DFT results

[transition-state theory on optB88-vdW//r2SCAN+rVV10] clean W(110), reaction SiH2I2 → SiH2I* + I* at a full inhibitor layer of butanethiol (bound by BuSH → C4H9* + S* + ½ H2; 2.7 per nm²), 1.48 nm² cell, gas at 10 Pa (remark: not checked against measurements; from a constrained structure, not a true saddle; other bonds change too; the inhibitors move aside, over an unknown barrier; the top may be a constrained point on the way into the layer; with estimated vibrations): common logarithm of the rate coefficient for the reverse process (per second) at 400 °C = -12.7